Calculated properties

| crystal | symmetry | method | calculated band gap [eV] |
|---|---|---|---|
| Ga2AlInSb4 | Pmm2 | PBE | 0.00 |
| Ga3AlB2N6 | Cm | PBE | 2.95 |